DFT results

crystal	case	method	remark	shortest lattice parameter of the pseudocubic cell [angstrom]	intermediate axis length of the pseudocubic unit cell [angstrom]	longest pseudocubic lattice parameter [angstrom]
tetragonal (P42/nmc) phase of Hf0.5Zr0.5O2 doped with La on 6.25% of cation sites, with 1.56% of the O sites vacant for charge compensation	clamped to the polar phase's (111) plane at +2% biaxial strain, in its own lowest orientation, one quasi-random Hf15Zr15La2O63 cell	DFT-PBEsol	not checked against measurements; the tetragonal cell is distorted, and is tetragonal only on average	5.119	5.136	5.245
Hf0.5Zr0.5O2 + 6.25 at.% Ti (cation basis), orthorhombic Pbca, antipolar	clamped to the polar phase's (001) plane at -3% biaxial strain, in its own lowest orientation, one quasi-random Hf15Zr15Ti2O64 cell	DFT-r2SCAN	not checked against measurements	4.880	5.107	5.270
polar orthorhombic (Pca21) Hf0.5Zr0.5O2 with Ga on 6.25% of the cation sites and compensating vacancies on 1.56% of the O sites	clamped to the polar phase's (001) plane at -2% biaxial strain, in its own lowest orientation, one quasi-random Hf15Zr15Ga2O63 cell	DFT-r2SCAN	not checked against measurements	4.937	5.158	5.281
tetragonal (P42/nmc) phase of ZrO2 doped with Y on 6.25% of cation sites, with 1.56% of the O sites vacant for charge compensation	clamped to the polar phase's (111) plane at +2% biaxial strain, in its own lowest orientation, one quasi-random Zr30Y2O63 cell	DFT (LDA)	not checked against measurements; the tetragonal cell is distorted, and is tetragonal only on average	5.078	5.094	5.170
monoclinic (P21/c) ZrO2 with Ni on 6.25% of the cation sites and compensating vacancies on 3.12% of the O sites	stress-free, one quasi-random Zr30Ni2O62 cell	DFT-PBEsol	not checked against measurements	5.133	5.184	5.298
(Ga, Ta) co-doped monoclinic Hf0.5Zr0.5O2 (P21/c) with 3.12% Ga and 3.12% Ta on the cation sites	stress-free, one quasi-random Hf15Zr15GaTaO64 cell	r2SCAN+rVV10	not checked against measurements	5.098	5.185	5.277
tetragonal (P42/nmc) ZrO2 with La on 3.12% of the cation sites and Ta on 3.12% of the cation sites	stress-free, one quasi-random Zr30LaTaO64 cell	DFT (LDA)	not checked against measurements	5.044	5.053	5.127
antipolar orthorhombic (Pbca) HfO2 doped with 3.12 cat.% Mg, charge-compensated by oxygen vacancies on 1.56% of the O sites	clamped to the polar phase's (001) plane at 0% biaxial strain, in its own lowest orientation, one quasi-random Hf31MgO63 cell	DFT-PBEsol	not checked against measurements	5.015	5.045	5.221
polar Pca2₁ phase of HfO2 with 6.25 cat.% Ce	clamped to the polar phase's (111) plane at +2% biaxial strain, in its own lowest orientation, one quasi-random Hf30Ce2O64 cell	DFT-PBEsol	not checked against measurements	5.091	5.105	5.293
non-polar orthorhombic (Pbcn) HfO2 with Bi on 12.5% of the cation sites and compensating vacancies on 3.12% of the O sites	stress-free, one quasi-random Hf28Bi4O62 cell	DFT (LDA)	not checked against measurements	4.956	5.163	5.594
O-deficient Sc-doped monoclinic HfO2 (P21/c), 6.25% of cations replaced by Sc, 1.56% of O sites vacant to balance the dopant and 3.12% more vacant and uncompensated	stress-free, one quasi-random Hf30Sc2O61 cell	DFT-r2SCAN	not checked against measurements	5.114	5.172	5.277
tetragonal (P42/nmc) ZrO2 with uncompensated vacancies on 3.12% of the O sites	clamped to the polar phase's (111) plane at 0% biaxial strain, in its own lowest orientation, Zr32O62 cell	DFT-r2SCAN	not checked against measurements	5.086	5.088	5.223
monoclinic (P21/c) Hf0.5Zr0.5O2 with La on 6.25% of the cation sites, Ti on 3.12% of the cation sites and compensating vacancies on 1.56% of the O sites	stress-free, one quasi-random Zr15Hf14La2TiO63 cell	DFT-PBEsol	not checked against measurements	5.161	5.215	5.295
tetragonal (P42/nmc) Hf0.5Zr0.5O2 with Y on 6.25% of the cation sites and compensating vacancies on 1.56% of the O sites	clamped to the polar phase's (001) plane at -2% biaxial strain, in its own lowest orientation, one quasi-random Hf15Zr15Y2O63 cell	DFT (LDA)	not checked against measurements	4.912	5.074	5.103
tetragonal (P42/nmc) ZrO2 with Ge on 18.8% of the cation sites	stress-free, one quasi-random Zr26Ge6O64 cell	r2SCAN+rVV10	not checked against measurements	5.022	5.023	5.237
monoclinic Hf0.5Zr0.5O2 (P21/c) with 6.25% of its metal sites occupied by Si and 3.12% of its O sites empty, the vacancies being uncompensated	stress-free, one quasi-random Hf15Zr15Si2O62 cell	r2SCAN+rVV10	not checked against measurements	5.110	5.112	5.331
antipolar orthorhombic (Pbca) Hf0.5Zr0.5O2 doped with 6.25 cat.% Al, charge-compensated by oxygen vacancies on 1.56% of the O sites	clamped to the polar phase's (001) plane at -2% biaxial strain, in its own lowest orientation, one quasi-random Hf15Zr15Al2O63 cell	DFT-r2SCAN	not checked against measurements	4.929	5.155	5.230
antipolar orthorhombic (Pbca) Hf0.5Zr0.5O2 doped with 18.8 cat.% Y, charge-compensated by oxygen vacancies on 4.69% of the O sites	stress-free, one quasi-random Hf13Zr13Y6O61 cell	DFT-PBEsol	the antipolar phase is strongly distorted; a more distorted form of the stress-free antipolar phase is lower	5.091	5.135	5.210
monoclinic (P21/c) Hf0.5Zr0.5O2 with Gd on 12.5% of the cation sites and Nb on 12.5% of the cation sites	stress-free, one quasi-random Hf12Zr12Gd4Nb4O64 cell	DFT-HSE06	not checked against measurements	5.165	5.211	5.352
Hf0.25Zr0.75O2 in the antipolar orthorhombic Pbca structure with a non-compensated O vacancy content of 4.69% (per O site)	stress-free, one quasi-random Zr24Hf8O61 cell	r2SCAN+rVV10	not checked against measurements	5.025	5.043	5.250
vacancy-compensated Sr-doped HfO2 (monoclinic, P21/c) with 9.38% Sr on cation sites and 4.69% vacancies on O sites	stress-free, one quasi-random Hf29Sr3O61 cell	DFT-HSE06	not checked against measurements	5.181	5.192	5.343
polar orthorhombic (Pca21) ZrO2 with Al on 6.25% of the cation sites and compensating vacancies on 1.56% of the O sites	clamped to the polar phase's (111) plane at +2% biaxial strain, in its own lowest orientation, one quasi-random Zr30Al2O63 cell	DFT-r2SCAN	not checked against measurements; the best-oriented polar phase is strongly distorted	5.094	5.097	5.315
Mg-doped polar orthorhombic Hf0.5Zr0.5O2 (Pca2₁) with Mg on 3.12% of cation sites and charge-compensating vacancies on 1.56% of O sites	clamped to the polar phase's (111) plane at -3% biaxial strain, in its own lowest orientation, one quasi-random Zr16Hf15MgO63 cell	DFT-PBEsol	not checked against measurements	4.994	5.023	5.166
monoclinic P21/c Hf0.5Zr0.5O2 with uncompensated V_O on 3.12% of the O sites	stress-free, one quasi-random Hf16Zr16O62 cell	DFT-r2SCAN	not checked against measurements	5.127	5.207	5.293
monoclinic ZrO2 (P21/c) with 6.25% of its metal sites occupied by Sn and 1.56% of its O sites empty, the vacancies being uncompensated	stress-free, one quasi-random Zr30Sn2O63 cell	DFT (LDA)	not checked against measurements	5.071	5.186	5.240
Sr-doped orthorhombic Pbcn HfO2 with 3.12% of cation sites doped and charge-compensating O vacancies on 1.56% of O sites	clamped to the polar phase's (001) plane at -1% biaxial strain, in its own lowest orientation, one quasi-random Hf31SrO63 cell	DFT-r2SCAN	not checked against measurements	4.985	5.207	5.685
monoclinic (P21/c) ZrO2 with Sc on 6.25% of the cation sites and compensating vacancies on 1.56% of the O sites	stress-free, one quasi-random Zr30Sc2O63 cell	r2SCAN+rVV10	not checked against measurements	5.140	5.213	5.302
antipolar orthorhombic (Pbca) ZrO2 with Ge on 12.5% of the cation sites, with the dopants filling adjacent cation planes in turn, normal to the polar phase's c axis	stress-free, Zr28Ge4O64 cell	DFT-PBEsol	not checked against measurements	5.008	5.015	5.228
antipolar orthorhombic (Pbca) ZrO2 with Si on 6.25% of the cation sites, with the dopants filling adjacent cation planes in turn, normal to the polar phase's b axis	stress-free, Zr30Si2O64 cell	r2SCAN+rVV10	not checked against measurements	5.019	5.077	5.221
tetragonal polymorph of HfO2 (P42/nmc)	clamped to the polar phase's (111) plane at -3% biaxial strain, in its own lowest orientation	DFT-PBEsol	not checked against measurements; the tetragonal cell is distorted, and is tetragonal only on average	5.120	5.137	5.384
tetragonal polymorph of ZrO2 (P42/nmc)	clamped to the polar phase's (111) plane at -2% biaxial strain, in its own lowest orientation	r2SCAN+rVV10	not checked against measurements	5.062	5.064	5.206
vacancy-compensated Ba-doped ZrO2 (monoclinic, P21/c) with 3.12% Ba on cation sites and 1.56% vacancies on O sites	clamped to the polar phase's (001) plane at +3% biaxial strain, in its own lowest orientation, one quasi-random Zr31BaO63 cell	DFT-PBEsol	not checked against measurements	5.120	5.204	5.434